Simulation summary

compound	symmetry	case	method	remark	result
δ-MoN	P63mc, hexagonal	-	r2SCAN+D3(BJ)	-	electronic density of states near the Fermi level (within about 0.4 eV) 0.356 states/eV per atom
Hf2TiVO8	P2/m, monoclinic	-	LAK	-	net spin moment 0.08 μ_B/atom
AlNbCo6	P4/mmm	-	DFT (PBEsol)	-	electronic density of states near the Fermi level (within about 0.2 eV) 1.214 states/eV per atom; spin polarisation of the electronic states near the Fermi level -27.82 %; maximum spin magnetic moment on a single atom 0.768 μ_B
GdScTe2	R-3m, rhombohedral	+1.6% uniaxial deformation along [1-100], cell otherwise fixed	DFT (PBE)	doubtful	electronic density of states near the Fermi level (within about 0.2 eV) 1.052 states/eV per atom; spin polarisation of the electronic states near the Fermi level -45.79 %
Pd2Ni3	R-3m	-	DFT (PBEsol)	-	net spin moment 0.55 μ_B/atom
WMoS2Se2	-	two-dimensional crystal, both in-plane lattice constants changed by +0.8%	DFT (PBEsol)	-	E_vac − E_CBM 3.90 eV
GeSi4C5	P3m1, trigonal	in the SnSi4C5 lattice	GFN1-xTB (tight binding)	-	CBM effective mass 0.82 m_e
MgLa2O4	I4/mmm, tetragonal	-	AM05	-	calculated band-gap energy 2.44 eV
Al2B3N5	Cm, monoclinic	-	DFT (PBEsol)	-	lattice parameter a 5.700 Å; lattice parameter b 2.662 Å; lattice parameter c 11.55 Å; ρ 2.964 g/cm³; average nearest-neighbor distance 1.558 Å; β (conventional cell) 91.52 °
Hg3S2Te	C2, monoclinic	P1 chemical order, 13% hetero-pairs	PBEsol0	doubtful: it includes the strain energy of another functional's geometry	E_rel (reference: C2 ordering, 27% unlike pairs) -3.660 meV per atom
K4PtPd	R-3m	-	DFT (PBE)	doubtful: it includes the strain energy of another functional's geometry	ΔE_f 0.04 eV atom⁻¹
Ti2SiPb	P-6m2	-	DFT (r2SCAN)	doubtful: it includes the strain energy of another functional's geometry	ΔE_f -0.20 eV atom⁻¹